Simulation summary

We ran r2SCAN on an O atom (bonded to 2 In, 1 Ga and 1 Zn; 3.23 Å from the defect) at an O vacancy holding one H (charge +1; as H on metal; the missing O was bonded to 3 Ga and 1 Zn; nearest metals Ga at 2.1 Å, Zn at 2.2 Å, Ga at 2.4 Å, Ga at 2.5 Å and Ga at 3.1 Å) in low-density amorphous InGaZnO4 (5.53 g/cm³) (remark: not checked against measurements; a learned potential made the glass; the structure isn't a minimum in HSE06; without the cell's charged background, about 0.2 eV higher per unit of positive charge; with the core hole its sign may differ) and found that its initial-state O 1s core-level shift (CLS) from the mean O binding energy in the defect-free film is 0.44 eV and its initial-state oxygen 1s core-electron binding energy minus that of the same atom without the defect is 0.26 eV.